Simulation summary

[r2SCAN meta-GGA] NbV2Cr21 (C2/m): density = 7.589 g/cm³, mean distance to the nearest neighbour = 2.446 Å, lattice constant a = 12.80 Å, lattice constant b = 5.724 Å, lattice constant c = 8.102 Å, β of the conventional cell = 108.5 °
[r2SCAN meta-GGA] Cu4Sn (P4/nbm): density = 8.446 g/cm³, mean distance to the nearest neighbour = 2.445 Å, lattice constant a = 4.856 Å, lattice constant c = 6.219 Å, mean distance from Sn to its 8 nearest neighbours = 2.714 Å
[HSE06 hybrid DFT] La3AlS6 (R3): density = 4.154 g/cm³, mean distance to the nearest neighbour = 2.567 Å, lattice constant a = 7.024 Å, lattice constant c = 17.85 Å, mean distance from La to its 6 nearest neighbours = 2.895 Å, mean distance from Al to its 6 nearest neighbours = 2.453 Å
[r2SCAN meta-GGA] Ta2TiNi3Al18 (C2): density = 4.986 g/cm³, mean distance to the nearest neighbour = 2.649 Å, lattice constant a = 8.858 Å, lattice constant b = 11.77 Å, lattice constant c = 7.566 Å, β of the conventional cell = 115.2 °
[DFT (PBEsol)] FeCo2NiPd (P-1): density = 9.797 g/cm³, mean distance to the nearest neighbour = 2.455 Å, lattice constant a = 4.357 Å, lattice constant b = 5.058 Å, lattice constant c = 5.692 Å, mean distance from Ni to its 12 nearest neighbours = 2.549 Å
[r2SCAN meta-GGA] Zr4N3O (Cmmm): density = 7.253 g/cm³, mean distance to the nearest neighbour = 2.258 Å, lattice constant a = 6.482 Å, lattice constant b = 9.181 Å, lattice constant c = 3.254 Å, mean distance from N to its 6 nearest neighbours = 2.273 Å
[r²SCAN+D3(BJ)] Si3GeS4 (Cm): density = 2.627 g/cm³, mean distance to the nearest neighbour = 2.158 Å, lattice constant a = 6.678 Å, lattice constant b = 7.956 Å, lattice constant c = 6.986 Å, β of the conventional cell = 103.8 °
[HSE06 hybrid DFT] Zn3Cd3S4Se2 (P1): density = 4.786 g/cm³, mean distance to the nearest neighbour = 2.424 Å, lattice constant a = 7.013 Å, lattice constant b = 7.013 Å, lattice constant c = 7.071 Å, mean distance from Zn to its 4 nearest neighbours = 2.431 Å
[r2SCAN meta-GGA] Mo2Ir5Pt (Amm2): density = 19.19 g/cm³, mean distance to the nearest neighbour = 2.714 Å, lattice constant a = 4.413 Å, lattice constant b = 5.536 Å, lattice constant c = 9.548 Å, mean distance from Ir to its 12 nearest neighbours = 2.742 Å
[r2SCAN meta-GGA] Ta4CoIr3Ge4 (Pm): density = 15.13 g/cm³, mean distance to the nearest neighbour = 2.495 Å, lattice constant a = 6.414 Å, lattice constant b = 3.842 Å, lattice constant c = 7.348 Å, β of the conventional cell = 90.04 °
[DFT (PBEsol)] Y3NiLiCuAl3 (P-62c): density = 4.674 g/cm³, mean distance to the nearest neighbour = 2.696 Å, lattice constant a = 6.949 Å, lattice constant c = 8.102 Å, mean distance from Cu to its 9 nearest neighbours = 2.859 Å, mean distance from Li to its 9 nearest neighbours = 2.879 Å
[r2SCAN meta-GGA] Ga5N2Sb3 (Cm): density = 5.990 g/cm³, mean distance to the nearest neighbour = 2.234 Å, lattice constant a = 12.57 Å, lattice constant b = 3.876 Å, lattice constant c = 9.648 Å, β of the conventional cell = 119.0 °
[HSE06 hybrid DFT] Cs2CaCl2IBr (Cmcm): density = 3.430 g/cm³, mean distance to the nearest neighbour = 3.109 Å, lattice constant a = 7.753 Å, lattice constant b = 18.84 Å, lattice constant c = 7.737 Å, mean distance from I to its nearest neighbour = 3.175 Å
[r2SCAN meta-GGA] CoRuNi2Si2 (Pmn2_1): density = 8.050 g/cm³, mean distance to the nearest neighbour = 2.311 Å, lattice constant a = 3.683 Å, lattice constant b = 5.374 Å, lattice constant c = 6.952 Å, mean distance from Co to its 13 nearest neighbours = 2.617 Å
[r2SCAN meta-GGA] CdAl4AsP3S (Pm): density = 3.211 g/cm³, mean distance to the nearest neighbour = 2.375 Å, lattice constant a = 6.806 Å, lattice constant b = 3.932 Å, lattice constant c = 16.40 Å, β of the conventional cell = 97.93 °
[DFT (PBEsol)] CoNi11Zn4C2 (Fmmm): density = 8.664 g/cm³, mean distance to the nearest neighbour = 2.123 Å, lattice constant a = 7.396 Å, lattice constant b = 7.408 Å, lattice constant c = 13.85 Å, mean distance from Ni to its nearest neighbour = 2.015 Å
[DFT (PBEsol)] MgPt4Ni3Pd (Fmm2): density = 14.85 g/cm³, mean distance to the nearest neighbour = 2.602 Å, lattice constant a = 3.740 Å, lattice constant b = 11.56 Å, lattice constant c = 11.25 Å, mean distance from Pd to its 12 nearest neighbours = 2.687 Å
[r2SCAN meta-GGA] Sn2Ge3SiC2 (Pm): density = 5.348 g/cm³, mean distance to the nearest neighbour = 2.060 Å, lattice constant a = 6.186 Å, lattice constant b = 3.715 Å, lattice constant c = 6.856 Å, β of the conventional cell = 90.39 °
[DFT (PBEsol)] Y5IrRhO12 (C2): density = 6.298 g/cm³, mean distance to the nearest neighbour = 2.105 Å, lattice constant a = 12.21 Å, lattice constant b = 5.898 Å, lattice constant c = 7.138 Å, β of the conventional cell = 107.1 °
[DFT (PBEsol)] Zn2Si2PSb2As (C2): density = 4.756 g/cm³, mean distance to the nearest neighbour = 2.397 Å, lattice constant a = 12.65 Å, lattice constant b = 5.786 Å, lattice constant c = 5.712 Å, β of the conventional cell = 116.4 °
[HSE06+D3] In4Sb4Se3S (Cm): density = 5.052 g/cm³, mean distance to the nearest neighbour = 2.659 Å, lattice constant a = 13.54 Å, lattice constant b = 8.088 Å, lattice constant c = 8.557 Å, β of the conventional cell = 121.5 °
[r2SCAN meta-GGA] Ti6V6MnCu2 (Fmmm): density = 6.057 g/cm³, mean distance to the nearest neighbour = 2.564 Å, lattice constant a = 4.317 Å, lattice constant b = 12.91 Å, lattice constant c = 15.24 Å, mean distance from Mn to its 8 nearest neighbours = 2.605 Å
[r2SCAN meta-GGA] Pd2Cd5In (P3m1): density = 9.158 g/cm³, mean distance to the nearest neighbour = 2.747 Å, lattice constant a = 4.683 Å, lattice constant c = 8.496 Å, mean distance from In to its 3 nearest neighbours = 2.909 Å, mean distance from Cd to its 3 nearest neighbours = 2.826 Å
[r2SCAN meta-GGA] TaPtGe (Pnma): density = 15.53 g/cm³, mean distance to the nearest neighbour = 2.520 Å, lattice constant a = 6.539 Å, lattice constant b = 3.836 Å, lattice constant c = 7.648 Å, mean distance from Ge to its 9 nearest neighbours = 2.653 Å
[DFT (PBEsol)] ZnGa2SeTe3 (P1): density = 5.625 g/cm³, mean distance to the nearest neighbour = 2.528 Å, lattice constant a = 5.836 Å, lattice constant b = 5.849 Å, lattice constant c = 7.057 Å, mean distance from Ga to its 4 nearest neighbours = 2.584 Å
[r2SCAN meta-GGA] MgTa2Se4 (Pnnm): density = 8.135 g/cm³, mean distance to the nearest neighbour = 2.601 Å, lattice constant a = 6.032 Å, lattice constant b = 13.52 Å, lattice constant c = 3.514 Å, mean distance from Se to its 4 nearest neighbours = 2.626 Å
[DFT (PBEsol)] Mn4CoPd2Ni (I4/mmm): density = 8.701 g/cm³, mean distance to the nearest neighbour = 2.574 Å, lattice constant a = 5.907 Å, lattice constant c = 6.018 Å, mean distance from Mn to its 12 nearest neighbours = 2.701 Å
[HSE06 hybrid DFT] Al2YBiO6 (Cm): density = 6.418 g/cm³, mean distance to the nearest neighbour = 1.946 Å, lattice constant a = 9.799 Å, lattice constant b = 3.780 Å, lattice constant c = 6.338 Å, β of the conventional cell = 99.20 °
[r2SCAN meta-GGA] Zr3Ni2PdAl3 (P-62m): density = 6.468 g/cm³, mean distance to the nearest neighbour = 2.622 Å, lattice constant a = 6.971 Å, lattice constant c = 3.528 Å, mean distance from Ni to its 9 nearest neighbours = 2.701 Å
[DFT (PBEsol)] Cd6Zn4Se2TeS7 (Pm): density = 5.012 g/cm³, mean distance to the nearest neighbour = 2.440 Å, lattice constant a = 7.008 Å, lattice constant b = 4.061 Å, lattice constant c = 16.98 Å, β of the conventional cell = 97.74 °
[DFT (PBEsol)] Ag2HgSnSeSTe2 (Cm): density = 6.436 g/cm³, mean distance to the nearest neighbour = 2.578 Å, mean distance from Se to its 4 nearest neighbours = 2.642 Å, mean distance from S to its 4 nearest neighbours = 2.524 Å
[r2SCAN meta-GGA] Ba2SrCu3As3 (R32): density = 5.924 g/cm³, mean distance to the nearest neighbour = 2.750 Å, lattice constant a = 7.418 Å, lattice constant c = 13.72 Å, mean distance from Sr to its 12 nearest neighbours = 3.363 Å, mean distance from Ba to its 12 nearest neighbours = 3.371 Å